First-principles data

Compound, Symmetry, Case, Theory, Remark, Result
InNiSb, "F-43m, #216", -, DFT-PBEsol, -, bulk modulus B0 96 GPa
BaSrCu3O5, Amm2, -3% biaxial strain in the (001) plane, DFT-HSE06, -, DOS near EF (about ±0.2 eV) 0.116 states/eV per atom; E_strain -16.92 meV/atom; avg. in-plane stress (+ = tension) 1.794 GPa
Hg2SSe, P63mc, -, PET-OMAD-S (machine-learned potential), -, polycrystalline shear modulus in the Voigt-Reuss-Hill approximation 13.99 GPa; Young's modulus (Voigt–Reuss–Hill average) 38.58 GPa; elastic tensor component C11 72.67 GPa; elastic tensor component C12 47.54 GPa; elastic tensor component C13 38.55 GPa; elastic tensor component C33 84.16 GPa
IrAl5, "Pmmm, #47", ε_biax = +1.6% in the (010) plane, DFT-r2SCAN, -, DOS near EF (about ±0.2 eV) 0.337 states/eV per atom; E_strain 5.025 meV/atom; avg. in-plane stress (+ = tension) 3.225 GPa
wurtzite gallium nitride, -, +1.2% uniaxial deformation along [1-100], DFT-PBEsol, -, E_strain 1.427 meV/atom; stress along the uniaxial loading direction (positive for tension) 3.468 GPa
MgHfN2, R-3m, -1.5% uniaxial strain along [0001], OFR2, -, calculated band gap Eg 1.30 eV
Sr3InO, "Pm-3m, #221", ε_biax = +1% in the (001) plane, DFT-r2SCAN, -, ρλ figure of merit for c-axis transport 18.76 10⁻¹⁶ Ω m²; E_strain 0.187 meV/atom; avg. in-plane stress (+ = tension) 0.214 GPa
NaMoAl2F6, "Fm-3m, #225", -, DFT-HSE06, without LO-TO splitting, highest-frequency Γ mode without LO–TO splitting 545 cm⁻¹
Hf3S4Te2, "P-3m1, #164", -, DFT (LDA), -, volume 23.0 Å³ per atom
HgHfCl6, R-3, +3% uniaxial strain along [0001], PET-OMat-S (machine-learned potential), -, E_strain 2.223 meV/atom; stress along the uniaxial loading direction (positive for tension) 0.870 GPa
Co2PdNi2, "C2/m, #12", -, DFT-HSE06, -, calculated band gap Eg 0.00 eV
SrZrPb2O7, C2, -, DFT-PBEsol, -, calculated band gap Eg 0.71 eV